Calculations on ZrVN2 (P4/mmm) (under 2.5 GPa) with DFT (r2SCAN) yield a net spin moment of 0.51 Bohr magnetons per atom.
Calculations on CaCu5-type LaNi5 (P6/mmm) (+1.5% biaxial strain in the (11-20) plane) with DFT (PBEsol) yield a net spin moment of 0.22 Bohr magnetons per atom.